First-principles data

compound  space group  case  method  min. optical phonon freq. at Γ (imag. as negative) [cm⁻¹]
Mo$_3$Cu  P2/m  lattice parameters set to Mo$_3$Ag values  PET-OMat-S (machine-learned potential)  67.83